Compound; Symmetry; System; Functional; Remark; Result
Sr2MnO3; Immm; -; r²SCAN+rVV10; -; "average DOS within approximately ±0.2 eV of the Fermi level 0.108 states/eV per atom; spin polarization near EF 8.35 %; maximum spin magnetic moment on a single atom 3.170 μB"
Cd6SeS5; P-62m; -; PET-OMat-S+D3(BJ) (machine-learned potential); -; "G_VRH 15.62 GPa; modulus of elasticity (Hill average) 43.76 GPa; elastic constant C11 100.4 GPa; elastic constant C12 60.65 GPa; elastic constant C13 51.95 GPa; elastic constant C33 131.2 GPa"
Ag₄IClBr₂; I-4; -; HSE06; -; formation energy -0.5 eV atom⁻¹
ZrMoSe₄; P-6m2; at the lattice parameters of TiMoSe₄; PBEsol+SOC; -; average DOS within approximately ±0.2 eV of the Fermi level 0.253 states/eV per atom
Be₂ZnSe₃; Cc; -; rSCAN; doubtful: it includes the strain energy of another functional's geometry; formation energy -0.9 eV atom⁻¹
TiW₂MoSi₈; Pmmm; -; HSE06; -; formation energy -0.4 eV atom⁻¹
ZrW₂N₃; R32; -; r2SCAN; -; computed band gap Eg 0.0 eV
Hf₂RhPt₃; P4mm; at the lattice parameters of Hf₂RhAu₃; r2SCAN; -; average DOS within approximately ±0.2 eV of the Fermi level 0.846 states/eV per atom